hybrid DFT (HSE06) gives Fe_i–B_Si in elemental silicon-I (charge 0, spin 3/2, about C3v symmetry, nucleus: Si with 1 B at 2.13 Å, 3 Si at 2.37 to 2.47 Å and 1 Fe at 2.56 Å, 2.56 Å from the atom with the most spin, mean of 3 alike) a net spin on the atom (in its Voronoi cell) of 0.005 electrons, a net s spin on the atom (in its PAW sphere) of 0.001 electrons, a net p spin on the atom (in its PAW sphere) of 0.001 electrons and a net d spin on the atom (in its PAW sphere) of 0.001 electrons.

r2SCAN+rVV10 predicts that a 5-atom Mn cluster on monolayer WS2 (lowest form found, unreacted with the surface) (remark: this method missed its lab check) has a binding energy per atom against isolated adatoms (positive if bound) of 0.98 eV, an energy to detach one atom as an isolated adatom of 1.23 eV and a binding energy per atom against free atoms (positive if bound) of 1.63 eV.

DFT (r2SCAN) predicts that the point defect Ta_Hf in monoclinic hafnium(IV) oxide in P21/c (lowest-energy configuration for each charge state) (remark: the supercell may bias an open shell's anisotropy; not checked against measurements) has a slope of the formation energy with tensile biaxial strain in the (001) plane (charge 0) of 48 meV/% and a slope of the formation energy with tensile strain under uniaxial stress along [100] (charge 0) of 6 meV/%.

HSE06-D3(BJ)//r2SCAN+rVV10 gives the etch step *Zr + *OH + HCl(g) → *Zr-Cl + H2O(g) (HCl turning OH into H2O; once the site has reacted with 1 HCl) on pristine monoclinic ZrO2(-111) (1.33 nm² surface cell) (remark: not checked against measurements) an activation barrier (from the adsorbed state) of 0.06 eV, a transition-state energy (relative to the separated reactants) of -0.44 eV and a reverse barrier (from the adsorbed products) of 0.57 eV.

optB88-vdW//rev-vdW-DF2 gives N2H4 on the (111) surface of rhodium precovered with 4.0 chlorine atoms per nm² (surface cell area 1.01 nm²) (remark: the same calculation in rev-vdW-DF2 missed its lab check on clean surfaces) an adsorption energy (negative if bound) of -1.64 eV and a change in adsorption energy from the clean surface (positive if weaker) of -0.12 eV.

hybrid DFT (HSE06) predicts that Ge on Ga's site next to a vacancy of Ga in wurtzite GaN in P63mc (charge 0, spin 1, about C1 symmetry, nucleus: Ga with 4 N at 1.93 to 1.96 Å, 3.33 Å from the atom with the most spin) has a quadrupole coupling eQVzz/h of ⁶⁹Ga of 11.5 MHz, a field-gradient asymmetry η of 0.09, a net spin on the atom (in its Voronoi cell) of -0.004 electrons, a net s spin on the atom (in its PAW sphere) of -0.006 electrons, a net p spin on the atom (in its PAW sphere) of -0.011 electrons and a net d spin on the atom (in its PAW sphere) of 0.009 electrons.

transition-state theory on optB88-vdW//r2SCAN+rVV10 predicts that the reaction O-H* + SiH3Cl → O-SiH2Cl* + H2 on OH-terminated amorphous Al2O3 (7.2 OH nm⁻²) (1.11 nm² surface unit cell, gas-phase pressure of 10 Pa) (remark: r2SCAN+rVV10 missed its lab check on sticking probabilities; a higher saddle may lie on the way; includes a surface proton's move; one patch of a glass that a learned potential made; other bonds change too; the slab has a lower form; with estimated vibrations) has a log10 of the rate constant of the reaction from the adsorbed state in s⁻¹ (250 °C) of 3.4.

HSE06 on r2SCAN geometries gives an O atom (bonded to 1 In and 2 Ga; 3.13 Å from the defect) at an O vacancy holding one H (charge +1; as H on metal; the missing O was bonded to 3 In and 1 Ga; nearest metals In at 1.9 Å, In at 2.5 Å, In at 2.6 Å, Ga at 2.7 Å and Zn at 3.0 Å) in amorphous indium gallium zinc oxide with an atomic ratio of In:Ga:Zn = 1:2:1 (remark: such values missed their lab check; a learned potential made the glass; includes a lasting rearrangement of the glass) a quadrupole coupling C_Q of ¹⁷O of 5.51 MHz.

DFT (r2SCAN) gives a freestanding 0.71-nm-thick (111)-oriented thin film of scandium trialuminide in Pm-3m (thickness: 3 atomic layers, top-side adsorbate: ordered N at 3.5 atoms/nm², temperature: 300 K, transport direction: [10-1]) (remark: not checked against measurements) a ballistic conductance per width of 3.79 G₀/nm, a ballistic conductance per cross-sectional area of 0.414 ×10¹⁵ S/m², a ratio to the bulk's ballistic conductance per area of 0.725 and a ratio to the bulk's conductivity (at the same constant relaxation time) of 0.330.

PBEsol ΔSCF on r2SCAN+rVV10 geometries gives a C atom (bonded to 3 C and La; one of 3 alike) of gaseous tris(isopropylcyclopentadienyl)lanthanum (La(iPrCp)3) (single molecule in vacuum) (remark: its lab check passed, but lacked some of these elements) a core-level C 1s binding energy (from the vacuum level, calibrated to one measured line) of 289.53 eV and a core-level C 1s binding-energy shift (relative to C bonded to 4 H in gaseous CH4) of -1.31 eV.

DFT (r2SCAN) predicts that the superlattice intrinsic stacking fault on the (111) plane of Cu3Au in Pm-3m (displacement vector 1/3[-1-12], under 2% biaxial compression in the fault plane) (remark: this method missed its lab check) has a fault energy of 37.4 mJ/m².

harmonic transition-state theory on rev-vdW-DF2 predicts that the reaction SiICH2CHCH2* → SiCH2CHCH2* + I* on Ni-terminated δ-Ni2Si(100) (axes b < a < c) (remark: this method missed its lab check on barriers) has a log10 of the forward rate constant in s⁻¹ (200 °C) of 11.7, a log10 of the forward rate constant in s⁻¹ (300 °C) of 11.9, a log10 of the forward rate constant in s⁻¹ (400 °C) of 11.9 and a log10 of the backward rate constant in s⁻¹ (300 °C, per site at unit coverages) of 6.9.